According to PBEsol at r2SCAN's lattice, the Be_Al defect in zinc-blende AlAs in F-43m (defect with full tetrahedral symmetry, q = -1) has a Be–As separation averaged over 4 neighbours of the defect's beryllium atom (64-site supercell, single-k-point sampling) of 2.291 Å. According to DD-PBE0 on HSE06 geometries, the Cr_Al defect in sapphire (Al2O3) (charge 0, spin 3/2, about C3 symmetry, nucleus: Al with 6 O at 1.85 to 1.97 Å, 3.49 Å from the atom with the most spin, mean of 3 alike) has an e²qQ/h of ²⁷Al of 2.01 MHz and a spin-up minus spin-down electron count in the atom's Voronoi cell of 0.001 electrons. At the harmonic transition-state theory on RPBE//rev-vdW-DF2 level, the surface dissociation step CH3CNCH2* + * → CH2CNCH2* + H* on Al/Rh-terminated RhAl(110) shows a log10 of the forward rate coefficient in s⁻¹ at 200 °C of 6.0, a log10 of the forward rate coefficient in s⁻¹ at 300 °C of 7.2, a log10 of the forward rate coefficient in s⁻¹ at 400 °C of 8.0 and a log10 of the reverse reaction rate per site in s⁻¹ at unit coverages and 300 °C of 6.3. At the DFT-LDA level, Ga-doped polar orthorhombic Hf0.5Zr0.5O2 (Pca2₁) with Ga on 6.25% of cation sites and charge-compensating vacancies on 1.56% of O sites (zero external stress, random alloy modelled by one Hf15Zr15Ga2O63 SQS) (remark: not checked against measurements) shows an average ion-clamped dielectric constant ε∞ of 5.26. According to r²SCAN, an O atom (bonded to 1 Ga and 2 Zn at 1.84 to 1.92 Å) in amorphous InGaZnO4 (cooled at 270 K/ps) (defect-free, quenched sample 2) (remark: such values missed their lab check; a learned potential made the glass) has a C_Q (e²qQ/h) of ¹⁷O of 4.93 MHz and an asymmetry parameter of the nuclear quadrupole interaction of 0.69. At the r2SCAN-D4/SMD//B3LYP-D4 level, aqueous-phase oxidative attack of H2O2 on the Ge–Ge bond of a GeH(GeH3)2-GeH3 cluster representing germanium (3 extra explicit waters, c(etchant) = 1 mol/L, oxidation in one step) (remark: this method missed its lab check; B3LYP-D4 and ωB97M-V disagree, so the saddle may be misplaced; ωB97M-V's barriers for Ge and SiGe are far above those from measured etch rates) shows a largest free energy barrier at 25 °C measured from the reactants or any preceding minimum of 109.0 kJ mol⁻¹ and a log10 of the Eyring rate constant per bond (s⁻¹) at 25 °C and 1 M etchant of -6.3. According to rev-vdW-DF2, the transition state for O diffusion into Rh(111) (between the most favorable site in the first 2.15 Å below the surface and the most favorable one 2.15–4.3 Å down, 1.8 O atoms/nm²) has a maximum displacement of the host atoms of 1.31 Å and an energy cost of distorting the host lattice of 3.34 eV. At the GGA-PBEsol level, the Au_Mg defect in rock-salt MgO (defect charge of -1) shows an Au self-force constant (same in all directions) of 6.0 eV/Å². According to rev-vdW-DF2//r2SCAN+rVV10, tetrakis(dimethylamido)hafnium adsorbed on a full inhibitor layer of butanethiol (bound by BuSH → C4H9* + S* + ½ H2; 2.7 per nm²), less one molecule per cell, on clean W(110) (supercell area of 1.48 nm²) (remark: not checked against measurements; the inhibitors move aside, over an unknown barrier) has an energy change on adsorption of the intact molecule (negative if bound) of -0.96 eV. At the CCSD(T)//ωB97X-D3(BJ) level, the gas-phase dissociative ionization e⁻ + Nb(NtBu) → Nb + NtBu⁺ (rearranged) + 2 e⁻ (remark: not checked against measurements; some of this molecule's thresholds have a large triples correction) shows a 0 K thermochemical threshold energy of 11.68 eV. According to GGA-PBEsol, Mg and Ta co-doped wurtzite AlN (33.3% and 16.7% of cation sites, respectively) (zero external stress, random alloy modelled by one Al24Mg16Ta8N48 SQS) has a vL along c at constant D of 6.54 km/s. According to ωB97M-V//ωB97X-D3(BJ), the gas-phase dissociation SiH2(iBu) → SiH2 + iBu (remark: not checked against measurements) has a bond dissociation energy at 0 K of 2.53 eV. According to ωB97M-V//ωB97X-D3(BJ), the unimolecular decomposition of the free SeOF cation to O + SeF⁺ (remark: not checked against measurements) has a fragmentation energy at 0 K of 4.17 eV. At the ωB97M-V//PBE0-D3(BJ) level, the gas-phase reaction SeH(OiPr) → SeH(OH) + propene (remark: not checked against measurements) shows a HTS − H_reactants at 298 K, single step of 237.9 kJ mol⁻¹, an activation Gibbs energy ΔG‡ at 298 K and 1 bar for a single step of 235 kJ mol⁻¹, an activation Gibbs energy ΔG‡ at 500 K and 1 bar for a single step of 234 kJ mol⁻¹ and an activation Gibbs energy ΔG‡ at 700 K and 1 bar for a single step of 232 kJ mol⁻¹. According to HSE, one F atom replacing one O atom in amorphous In-Ga-Zn oxide (In:Ga:Zn atomic ratio 3:1:2) (nearest neighbors of the original O atom: Ga (1.85 Å), Zn (2.02 Å), Zn (2.05 Å), In (2.11 Å), EF = EC, vs. ½F2 and ½O2) (remark: a learned potential made the glass; not checked against measurements; one site in one model; the ion has left its site, so it's more like an interstitial near a neutral vacancy; includes a lasting rearrangement of the glass) has an E_f (q = -1) of 0.73 eV. According to r²SCAN, interstitial H near the interface of amorphous Hf0.5Zr0.5O2 on amorphous SiO2 (4.5 Å into the amorphous Hf0.5Zr0.5O2 from interface 1, bonded to 1 O at charge +2, bonded to 1 Hf + 1 Zr at charge -2) (remark: one site in one model; the H stays a proton, with its electrons on the stack's own atoms; its depth differs with its charge; the same calculation in HSE06 missed its lab check) has an effective U for charge state 0 of -2.75 eV and an effective U for charge state -1 of 2.64 eV.